* gallium(III) arsenide, Se replacing As, charge +1, atom: Ga with 3 As at 2.43 Å and 1 Se at 2.56 Å, 2.6 Å from the defect: PBEsol ΔSCF on r2SCAN geometries (remark: such values missed their lab check, which had only other elements; one k-point can split like atoms by about 0.3 eV) ΔBE(Ga 2p) vs. defect-free bulk 0.51 eV